{"formula": "anatase HfO2", "sg": "I41/amd, tetragonal", "xc": "PBEsol", "remark": "doubtful: it includes the strain energy of another functional's geometry", "energy difference ΔE with respect to the fluorite structure [meV per atom]": -14.39}
{"formula": "monoclinic ZrO2", "sg": "P21/c", "xc": "rigid-ion Morse (force field)", "energy difference ΔE with respect to the fluorite structure [meV per atom]": -12.64}